Computed values

crystal, space group, system, functional, remark, ΔE_sub [eV]
MgFeBi2O6, R3, "As substituting for Bi (site 2 of 2), 1 in 8", r²SCAN, "doubtful: the cells may differ in a second way, such as a distortion that only some of them made, so their differences needn't come from the stated change", 0.27